{"compound": "DyYV2O8", "space_group": "I-4m2", "method": "HSE06 hybrid DFT", "remark": "doubtful: it includes the strain energy of another functional's geometry", "energy of mixing from YVO4 and DyVO4 in the I41/amd structure [meV/atom]": -0.454}